Within MACE-MPA-0 (machine-learned potential), a La dopant on a Ba site (LaBa) in Sn₄Pt₄Ba₃ (I-42m) (1/9 substitution) is found to have a ΔE_sub of -0.14 eV.

Se substituting for P in Cd2GeSiP4 (I-4) (1 in 20) was studied in DFT-LDA (remark: doubtful: it includes the strain energy of another functional's geometry), where its ΔE_sub equals 0.47 eV.

Within DFT (PBEsol), Nb substituting for W in W2ReO9 (Cmmm) (1 in 4) is found to have a ΔE_sub of -1.22 eV.

An Au dopant on a Hg site (AuHg) (site 1 of 2) in Hg₂GeSiAs₄ (I-4) (1/8 substitution) was studied in SOGGA (remark: doubtful: it includes the strain energy of another functional's geometry), where its ΔE_sub equals 0.39 eV.

Ti substituting for Hf in HfNbWC3 (P3m1) (1 in 4) was studied in PET-MAD-S 1.6 (machine-learned potential) (remark: doubtful: the cells may differ in a second way, such as a distortion that only some of them made, so their differences needn't come from the stated change), where its ΔE_sub equals 0.09 eV.

An In dopant on a Cd site (InCd) in SnCdAsSb (R3m) (1/7 substitution) was studied in OFR2 (remark: doubtful: it includes the strain energy of another functional's geometry), where its ΔE_sub equals -0.10 eV.

Within DFT (PBEsol), a P dopant on an As site (PAs) (next to 1 As and 3 Pd) in Pd₃IrAs₈ (R-3) (1/16 substitution) is found to have a ΔE_sub of -0.09 eV.

A Na dopant on a Ca site (NaCa) in FeCaPN (P4/nmm) (1/8 substitution) was studied in HSE06 hybrid DFT, where its ΔE_sub equals 2.20 eV.

Within HSE06 hybrid DFT, Sb substituting for Cu in Sr2CuO3 (Immm) (1 in 5) (remark: doubtful: it includes the strain energy of another functional's geometry) is found to have a ΔE_sub of -0.26 eV.

Within r2SCAN meta-GGA, a Co dopant on a Pd site (CoPd) in Ni₇Pd₂La₃ (C2/m) (1/6 substitution) is found to have a ΔE_sub of 1.20 eV.

Hg substituting for Zn (site 1 of 4) in BeZn7Te8 (Amm2) (1 in 14) was studied in HSE06 hybrid DFT (remark: doubtful: it includes the strain energy of another functional's geometry), where its ΔE_sub equals 0.79 eV.

Within HSE06+D3(BJ), an As dopant on a S site (AsS) (site 2 of 3) in Sn₂Hf₃S₃Se₇ (P3m1) (1/9 substitution) (remark: doubtful: it includes the strain energy of another functional's geometry) is found to have a ΔE_sub of 3.08 eV.